fully OH-passivated Si(111) (one group on each first-layer atom), band of the Si-O stretch of OH bonded to Hf and Si (2 modes per cell) at the reacting site after the step O-H* + HfCl4 → O-HfCl3* + HCl, 1.2 nm² cell by r2SCAN+rVV10 (remark: an idealized termination; the product may have lower forms) → intensity-weighted average harmonic wavenumber 716 cm-1, harmonic freq. (deuterated, H → D) 696 cm-1
(OH + H)/AlN(10-10) at full coverage (one OH atop each surface Al, one H atop each surface N), band of the O-H stretch of hydrogen-bonded OH bonded to Al and Hf (one mode per cell) at the reacting site after the step O-H* + HfCl4 → O-HfCl3* + HCl, 0.9 nm² cell by HSE06-D3(BJ) (remark: the product may have lower forms) → harmonic frequency 3535 cm-1